{"formula": "Ru", "sg": "P63/mmc", "case": "Cl-Cl pair (Cl off-centre on a vacant Ru site), 96-site supercell, 4.21 Å apart, on lattice sites 4.27 Å apart, sharing no host neighbours, each Cl beside 3 Ru", "xc": "PBEsol on rescaled r2SCAN geometries", "remark": "the same calculation in r2SCAN missed its lab check on indium's pairs in Cu and Ag; may include binding to the vacancy beside Cl", "E_bind (> 0 attractive, < 0 repulsive) [eV]": 0.015}